Computed values

Compound; Symmetry; Method; Result; observed
Zr2Ta2GaB6; Cmmm; r2SCAN; "volumetric mass density 9.34 g/cm^3; formation energy ΔE_cp relative to the most competing phases 143 meV atom⁻¹; cohesion energy 6.87 eV atom⁻¹; density of states at the Fermi level 0.38 per eV per atom"; -
tetragonal ErHf₂Os₃; P4/mmm; r2SCAN; "volumetric mass density 17.21 g/cm^3; formation energy ΔE_cp relative to the most competing phases 40 meV atom⁻¹; density of states at the Fermi level 0.28 per eV per atom"; -
orthorhombic Zr₃Te; Amm2; r2SCAN; "volumetric mass density 6.81 g/cm^3; formation energy ΔE_cp relative to the most competing phases 197 meV atom⁻¹; cohesion energy 5.21 eV atom⁻¹; density of states at the Fermi level 0.85 per eV per atom"; -
cubic Laves phase HfV₂; -; PBEsol; "volumetric mass density 9.91 g/cm^3; formation energy ΔE_cp relative to the most competing phases 35 meV atom⁻¹; density of states at the Fermi level 2.18 per eV per atom"; density 9.3 g/cm³ (Laves C15)
orthorhombic strontium metaplumbate; Pnma; r2SCAN; "volumetric mass density 7.71 g/cm^3; formation energy ΔE_cp relative to the most competing phases -23 meV atom⁻¹; cohesion energy 4.56 eV atom⁻¹"; density 7.79 g/cm³ (orthorhombic distorted perovskite)
trigonal KZr₂N₃; P-3m1; r2SCAN; "volumetric mass density 5.12 g/cm^3; formation energy ΔE_cp relative to the most competing phases -128 meV atom⁻¹; cohesion energy 5.98 eV atom⁻¹"; -
orthorhombic HfWB₃; Cmcm; r2SCAN; "volumetric mass density 13.08 g/cm^3; formation energy ΔE_cp relative to the most competing phases 38 meV atom⁻¹; cohesion energy 7.34 eV atom⁻¹; density of states at the Fermi level 0.20 per eV per atom"; -
MoAl3; Immm; r2SCAN; "volumetric mass density 4.91 g/cm^3; formation energy ΔE_cp relative to the most competing phases 44 meV atom⁻¹; cohesion energy 4.41 eV atom⁻¹; density of states at the Fermi level 0.33 per eV per atom"; -